DFT results

rev-vdW-DF2 gives the elementary step TiBr2* + * → TiBr* + Br* on Al3Ti(110) with Al termination (remark: the program warned about an electronic state) a Ti-Br distance in the transition state (breaking bond) of 3.49 Å, a magnitude of the transition state's imaginary frequency (rigid slab) of 22 cm-1, a net Bader charge on the adsorbate in the transition state of -0.33 e and a zero-point correction to the forward barrier of -0.01 eV.

rev-vdW-DF2 gives the dissociation of adsorbed Ti(NH2)Br4 into adsorbed Ti(NH2)Br3 and Br on the N/Ti-terminated TiN(100) surface a Ti-Br distance in the transition state (breaking bond) of 3.63 Å, a magnitude of the transition state's imaginary frequency (rigid slab) of 17 cm-1, a net Bader charge on the adsorbate in the transition state of -1.10 e and a zero-point correction to the forward barrier of -0.01 eV.

rev-vdW-DF2 gives the reaction TiBr4* + SiH3* → TiBr3* + SiH3Br* on Si-terminated C49-TiSi2(021) (axes a < c < b) (remark: the barrier may be too low, as DFT didn't follow the whole path; DFT didn't follow the whole path) a Ti-Br distance in the transition state (breaking bond) of 4.71 Å, a Br-Si distance in the transition state (forming bond) of 2.51 Å, a magnitude of the transition state's imaginary frequency (rigid slab) of 32 cm-1, a net Bader charge on the adsorbate in the transition state of -0.58 e and a zero-point correction to the forward barrier of -0.06 eV.